{"compound": "Pt", "space_group": "Fm-3m", "system": "substitutional Au (Pt site) at the 1/2⟨110⟩ dislocation of edge character, b = 1/2⟨110⟩, ξ ∥ ⟨112⟩, (111) glide plane, defect repeated periodically every 9.6 Å along the line", "method": "PBEsol", "remark": "the same calculation in r2SCAN missed its lab check in other metals", "E_b to the dislocation, positive if attractive [eV]": 0.29}